Q: What does GGA-PBEsol give for the (110) surface of rock-salt BaS (Fm-3m) (20.2 Å film)?
A: The mean nearest-neighbour distance is 3.096 angstrom, the slab thickness between the outermost nuclei is 17.70 angstrom and the min. internuclear distance is 3.024 angstrom.

Task: estimate the r2SCAN meta-GGA result for the (11-20) surface of NbS (P-6m2) (9.8 Å film).
Answer: mean nearest-neighbour distance 2.500 angstrom, slab thickness between the outermost nuclei 8.729 angstrom and min. internuclear distance 2.432 angstrom

Task: estimate the GGA-PBEsol result for a (101) slab of InTe (indium telluride) (#140) (10.8 Å film).
Answer: mean nearest-neighbour distance 2.884 angstrom, slab thickness between the outermost nuclei 8.999 angstrom and min. internuclear distance 2.675 angstrom

Task: estimate the GGA-PBEsol result for a (0001) slab of ScZn₃ intermetallic (#194) (4.3 Å film).
Answer: mean nearest-neighbour distance 2.656 angstrom, slab thickness between the outermost nuclei 2.502 angstrom and min. internuclear distance 2.620 angstrom

Q: What does GGA-PBEsol give for a (100) film of TiSe (about 10 Å thick, with S for the outermost Se)?
A: The mean nearest-neighbour distance is 2.429 angstrom, the thickness excluding van der Waals radii is 9.445 angstrom and the nearest-neighbor distance between a substituted site and the rest of the film is 2.322 angstrom.

Task: estimate the GGA-PBE result for the (001) surface of rock-salt ScSb (Fm-3m) (14.7 Å film).
Answer: mean nearest-neighbour distance 2.898 angstrom, slab thickness between the outermost nuclei 12.03 angstrom and min. internuclear distance 2.837 angstrom

Task: estimate the GGA-PBE result for a (0001)-oriented film of Al (about 12 Å thick, with In for the outermost Al).
Answer: mean nearest-neighbour distance 2.840 angstrom, thickness excluding van der Waals radii 10.52 angstrom and nearest-neighbor distance between a substituted site and the rest of the film 3.293 angstrom

Task: estimate the GGA-PBEsol result for a (110) film of BAs (about 14 Å thick, with Sb for the outermost As).
Answer: mean nearest-neighbour distance 2.057 angstrom, thickness excluding van der Waals radii 12.72 angstrom and nearest-neighbor distance between a substituted site and the rest of the film 2.182 angstrom